Formula, System, Method, Isotropic ¹⁷O hyperfine coupling a [MHz], Axial ¹⁷O hyperfine coupling b (A∥ = a + 2b) [MHz], Quadrupole coupling eQVzz/h of ¹⁷O [MHz], Net spin on the atom (in its Voronoi cell) [electrons]
theta-aluminium oxide, "pair made of a hydrogen interstitial defect and an aluminum-site vacancy, charge +1, spin 3/2, on the Al site with 4 O at a mean 1.77 Å, about Cs symmetry, nucleus: O with 3 Al at 1.80 to 1.94 Å, 3.0 Å from the atom with the most spin, mean of 2 alike", PBEsol on HSE06 geometries, -7.08, -21.4, -4.64, 0.405